According to DFT-LDA, P incorporated on the S sublattice (next to 3 Hg and 1 Zn) in HgZn3S3Te [P3m1, trigonal] (1 of 12 replaced) (remark: doubtful: it includes the strain energy of another functional's geometry) has a substitution energy of 1.19 eV.